DFT (PBE) run on CuMnP (space group P4/nmm, tetragonal) finished: formation energy from the elements = -0.3 eV atom⁻¹